First-principles data

rVV10 predicts that the (001) surface of rock-salt ZrC [Fm-3m] (9.3 Å film) has a calculated band gap of 0.00 eV. AM05 gives GeSiO4 [C222_1] a calculated band gap of 4.58 eV.